DFT results

At the r2SCAN+rVV10 level, the (101) LiZn₂GaSe₄ surface (space group No. 121) shows a surface formation energy of 0.63 J m⁻².
At the DFT (r2SCAN) level, V₃Ni₂Si (space group No. 227) shows a rigidity modulus of 110 GPa and a tensile modulus of 278 GPa.
According to r2SCAN+rVV10, CaBi₂ (space group No. 63) has a formation energy of -0.64 eV atom⁻¹.
At the DFT (r2SCAN) level, the (010) Na₂LiMnAs₂ surface (space group No. 72) shows a surface formation energy of 0.31 J m⁻².
According to hybrid DFT (HSE06), Eu3Cu2Se4 (space group R-3m) has a calculated band gap Eg of 1.09 eV.
At the DFT (r2SCAN) level, AuMoN (space group No. 99) shows a formation energy of -0.06 eV atom⁻¹.
According to r2SCAN+rVV10, CuAu-ordered InGaSb₂ (space group No. 115) has a mass density of 5.63 g/cm3, an energy relative to competing phases of 18 meV per atom and a cohesive energy of 2.99 eV atom⁻¹.
At the DFT (r2SCAN) level, yttrium disulfide (YS₂) (space group No. 14) shows a formation energy of -2.00 eV atom⁻¹.
According to r2SCAN+rVV10, YReNSeF2 (space group P-1) has a formation energy of -2.31 eV atom⁻¹.
According to r2SCAN+rVV10, MgAgAs-type LuPtSb has a bulk elastic modulus of 120 GPa.
At the DFT (r2SCAN) level, Lu₇ZrFe₈C₈ (space group No. 115) shows a volume per atom of 14.7 A^3/atom.
At the r2SCAN+rVV10 level, Pb2SnO4 (space group Pbam) shows a net magnetization of 0.00 μ_B/atom.